First-principles data

## non-crystalline InGaZnO<sub>4</sub>, Ga atom (bonded to 5 O; 3.71 Å from the defect) at an O vacancy holding one H (charge -1; as H on metal; the missing O was bonded to 3 In and 1 Zn; nearest metals Zn at 1.6 Å, In at 2.0 Å, In at 2.3 Å, In at 2.5 Å and Ga at 3.6 Å)
DFT (r2SCAN) results
remark: such values missed their lab check; a learned potential made the glass; metals trap two of the electrons, and in HSE06 such forms are almost never as stable as charge +1
gallium-71 quadrupolar coupling C_Q: -12.0 MHz
quadrupole asymmetry parameter η: 0.74

## amorphous multicomponent oxide with In, Ga and Zn cations in a mole ratio of 3:1:2, Ga atom (bonded to 4 O at 1.81 to 1.88 Å) (the lower in coupling of 2 such), defect-free, melt-quenched sample 7
LAK on r2SCAN geometries results
remark: such values missed their lab check; a learned potential made the glass
gallium-71 quadrupolar coupling C_Q: 11.4 MHz

## amorphous InGaO_x (In/Ga = 1/5), Ga atom (bonded to 5 O at 1.91 to 1.98 Å), defect-free, melt-quenched sample 2
LAK on r2SCAN geometries results
remark: such values missed their lab check; a learned potential made the glass
gallium-71 quadrupolar coupling C_Q: 25.3 MHz

## amorphous In-Ga-Zn oxide (In:Ga:Zn = 2:2:1), Ga atom (bonded to 5 O; 3.28 Å from the defect) at interstitial H (charge -1; as H on metal; nearest metals In at 1.9 Å, In at 1.9 Å, Zn at 3.0 Å, Ga at 3.3 Å and In at 3.4 Å)
LAK on r2SCAN geometries results
remark: such values missed their lab check; a learned potential made the glass; usually not the lowest form at this charge; the sign means little, as η is near 1
gallium-71 quadrupolar coupling C_Q: -18.5 MHz

## non-crystalline Ga<sub>2</sub>O<sub>3</sub>, Ga atom (neighbours O at 1.89, 1.89, 1.98 and 2.09 Å; H at 1.60 Å; nearest metal Ga at 2.85 Å; 1.6 Å from the defect) at an O vacancy holding one H (charge -1; as H on metal; the missing O was bonded to 3 Ga; nearest metals Ga at 1.7 Å, Ga at 1.8 Å, Ga at 2.5 Å, Ga at 3.0 Å and Ga at 3.7 Å)
DFT (r2SCAN) results
remark: such values missed their lab check; a learned potential made the glass; metals trap two of the electrons, and in HSE06 such forms are almost never as stable as charge +1
gallium-71 quadrupolar coupling C_Q: -16.0 MHz
quadrupole asymmetry parameter η: 0.69

## amorphous multicomponent oxide with In, Ga and Zn cations in a mole ratio of 4:2:3, Ga atom (bonded to 4 O at 1.83 to 1.90 Å) (the higher in coupling of 2 such), defect-free, melt-quenched sample 3
DFT (r2SCAN) results
remark: such values missed their lab check; a learned potential made the glass; the sign means little, as η is near 1
gallium-71 quadrupolar coupling C_Q: 16.9 MHz
quadrupole asymmetry parameter η: 0.92

## amorphous In-Ga oxide (In:Ga = 1:1), Ga atom (bonded to 5 O; 3.24 Å from the defect) at an O vacancy holding one H (charge -1; as H on metal; the missing O was bonded to 3 In and 1 Ga; nearest metals In at 2.0 Å, Ga at 2.1 Å, In at 2.2 Å, In at 2.4 Å and Ga at 3.2 Å)
LAK on r2SCAN geometries results
remark: such values missed their lab check; a learned potential made the glass; it may ionize in a larger cell; metals trap two of the electrons, and in HSE06 such forms are almost never as stable as charge +1
gallium-71 quadrupolar coupling C_Q: -13.4 MHz

## amorphous multicomponent oxide with In, Ga and Zn cations in a mole ratio of 1:3:2, Ga atom (bonded to 5 O; to 4 O without the defect; 3.29 Å from the defect) at an O vacancy (charge +2; the missing O was bonded to 1 In, 1 Ga and 1 Zn; nearest metals In at 2.4 Å, Zn at 2.4 Å, Ga at 3.2 Å, Ga at 3.3 Å and In at 3.4 Å)
LAK on r2SCAN geometries results
remark: such values missed their lab check; a learned potential made the glass; includes a lasting rearrangement of the glass
gallium-71 quadrupolar coupling C_Q: 12.6 MHz

## amorphous InGaO_x (In/Ga = 3/1), Ga atom (bonded to 5 O; 3.51 Å from the defect) at interstitial H (charge -1; as a hydroxyl; nearest metals In at 2.6 Å, Ga at 2.6 Å, In at 2.8 Å, In at 2.8 Å and In at 3.1 Å)
HSE06 on r2SCAN geometries results
remark: such values missed their lab check; a learned potential made the glass; it may ionize in a larger cell; metals trap two of the electrons, and in HSE06 such forms are almost never as stable as charge +1; includes a lasting rearrangement of the glass
gallium-71 quadrupolar coupling C_Q: 8.0 MHz

## amorphous InGaO_x (In/Ga = 1/2), Ga atom (bonded to 4 O; 3.92 Å from the defect) at interstitial H (charge -1; as H on metal; nearest metals In at 1.8 Å, In at 2.0 Å, Ga at 2.8 Å, In at 3.0 Å and In at 3.6 Å)
DFT (r2SCAN) results
remark: such values missed their lab check; a learned potential made the glass; usually not the lowest form at this charge; includes a lasting rearrangement of the glass
gallium-71 quadrupolar coupling C_Q: -9.6 MHz
quadrupole asymmetry parameter η: 0.63

## amorphous Ga-Zn oxide (Ga:Zn = 1:5), Ga atom (neighbours O at 1.78, 1.81 and 1.89 Å; H at 1.66 Å; nearest metal Zn at 2.82 Å; 1.66 Å from the defect) at an O vacancy holding two H (charge 0; as two H on metals; the missing O was bonded to 2 Ga and 1 Zn; nearest metals Ga at 1.7 Å, Zn at 1.9 Å, Ga at 2.9 Å, Zn at 3.4 Å and Zn at 3.6 Å)
HSE06 on r2SCAN geometries results
remark: such values missed their lab check; a learned potential made the glass; includes a lasting rearrangement of the glass
gallium-71 quadrupolar coupling C_Q: -23.4 MHz
quadrupole asymmetry parameter η: 0.69

## amorphous multicomponent oxide with In, Ga and Zn cations in a mole ratio of 1:1:2, Ga atom (bonded to 4 O at 1.85 to 1.87 Å), defect-free, melt-quenched sample 3
DFT (r2SCAN) results
remark: such values missed their lab check; a learned potential made the glass
gallium-71 quadrupolar coupling C_Q: -7.0 MHz
quadrupole asymmetry parameter η: 0.47